First-principles data

Formula  Symmetry  System  Theory  Bulk value of the shortest H bond length [Å]  Lowdin charge of H, bulk [e]
Au  #225  interstitial hydrogen atom at the 1/2⟨110⟩ edge dislocation, Burgers vector b = 1/2⟨110⟩, ξ = ⟨112⟩, glide on (111), linear defect density of 1 per 10.0 Å  PBEsol  1.87  -0.23